Within r2SCAN+rVV10 shifted to the HSE06 gap, C5H4BrNO3 (Pna21, orthorhombic) is found to have an index of refraction along a at a wavelength of 589 nm of 1.78, a refractive index at 589 nm for light polarized along b of 2.18 and a refractive index at 589 nm for light polarized along c of 1.99.

NaBiWTeO8 (I-4) was studied in r2SCAN shifted to the HSE06 gap, where its refractive index perpendicular to the c axis at 589 nm equals 2.17 and its refractive index at 589 nm for light polarized along c equals 2.14.

CsHgCdF6 (C2/m, monoclinic) was studied in r2SCAN shifted to the HSE06 gap, where its refractive index at 589 nm in a direction 6° from the a axis equals 2.07, its refractive index at 589 nm for light polarized along b equals 1.61 and its index of refraction at 589 nm almost perpendicular to the ab-plane equals 1.96.

Within r2SCAN shifted to the HSE06 gap, BaPt(BO3)2 (R-3, rhombohedral) is found to have a refractive index perpendicular to the c axis at 589 nm of 2.10 and a refractive index at 589 nm for light polarized along c of 1.89.

Within r2SCAN shifted to the HSE06 gap, BaMg2Hf2O7 (I4/mmm, tetragonal) is found to have a refractive index perpendicular to the c axis at 589 nm of 1.96 and a refractive index at 589 nm for light polarized along c of 1.94.

AlNbO4 (P2/c, monoclinic) was studied in r2SCAN shifted to the HSE06 gap, where its refractive index at 589 nm for light polarized along b equals 2.11, its refractive index (589 nm, nearly ⊥ bc plane) equals 2.19 and its n(589 nm) at 8° from c equals 2.26.

Within r2SCAN+U shifted to the HSE06 gap, NiV3(PO4)6 (P1, triclinic) is found to have a real part of the refractive index at 589 nm with the electric field 53° off the b axis of 2.39, a n(589 nm) at 8° from c of 2.69 and a refractive index at 589 nm in a direction 17° from the a axis of 2.77.

Within r2SCAN shifted to the HSE06 gap, MgCdSi2As4 (I-4) is found to have a refractive index perpendicular to the c axis at 589 nm of 3.64 and a refractive index at 589 nm for light polarized along c of 3.67.

Within r2SCAN shifted to the HSE06 gap, BaGaThN3 (P21/m) is found to have a n(589 nm) at 28° from c of 2.41, a refractive index at 589 nm in a direction 38° from the a axis of 2.56 and a refractive index at 589 nm for light polarized along b of 2.60.

Within r2SCAN shifted to the HSE06 gap, BaHgF6 (R-3m, rhombohedral) is found to have a refractive index perpendicular to the c axis at 589 nm of 2.34 and a refractive index at 589 nm for light polarized along c of 2.97.

YbClF (P4/nmm) was studied in r2SCAN shifted to the HSE06 gap, where its refractive index perpendicular to the c axis at 589 nm equals 1.94 and its refractive index at 589 nm for light polarized along c equals 1.86.

Within r2SCAN+rVV10 shifted to the HSE06 gap, Ca2ZrSe4 (Pbam, orthorhombic) is found to have an index of refraction along a at a wavelength of 589 nm of 2.96, a refractive index at 589 nm for light polarized along b of 2.94 and a refractive index at 589 nm for light polarized along c of 3.64.

LiCaPuCl6 (P-31c, trigonal) was studied in r2SCAN+rVV10 shifted to the HSE06 gap, where its refractive index perpendicular to the c axis at 589 nm equals 1.72 and its refractive index at 589 nm for light polarized along c equals 1.70.

Within r2SCAN+rVV10 shifted to the HSE06 gap, Rb2KNpCl8 (P2/m) is found to have a refractive index at 589 nm in a direction 3° from the a axis of 1.65, a refractive index at 589 nm for light polarized along b of 1.67 and an index of refraction at 589 nm almost perpendicular to the ab-plane of 1.80.

Ag2SiTe3 (P21/c, monoclinic) was studied in r2SCAN+rVV10 shifted to the HSE06 gap, where its n(589 nm) at 41° from c equals 3.60, its refractive index at 589 nm in a direction 13° from the a axis equals 3.87 and its refractive index at 589 nm for light polarized along b equals 3.87.

C4H7CdIN2OS2 (P21/c, monoclinic) was studied in r2SCAN+rVV10 shifted to the HSE06 gap, where its refractive index at 589 nm in a direction 24° from the a axis equals 1.82, its n(589 nm) at 16° from c equals 1.94 and its refractive index at 589 nm for light polarized along b equals 2.04.